Computed values

Y3PtAl3Ge2 (P-62m) by MACE-MPA-0 (machine-learned potential) => lowest optical phonon at the zone centre (negative if imaginary) 79.39 cm⁻¹
rubidium holmium sulfide (RbHoS₂) (#166), (112̄0) surface, 6.0 Å thick by DFT (r2SCAN) (remark: not the ground state) => magnetic moment 1.00 μB per atom
SrAg₉Zn₃ intermetallic (#12), neutral interstitial O, supercell of 26 atoms by r²SCAN+D4 => density of states within about 0.4 eV of the Fermi level 0.294 states/eV per atom
MgGa₅ intermetallic (#12) by DFT-PBEsol => density of states within about 0.2 eV of the Fermi level 0.351 states/eV per atom, shear modulus (Hill average) 8.02 GPa, Young's modulus (Hill average) 23.01 GPa, Poisson's ratio (Hill average) 0.434, longitudinal speed of sound in a polycrystal 3.439 km/s, transverse speed of sound in a polycrystal 1.178 km/s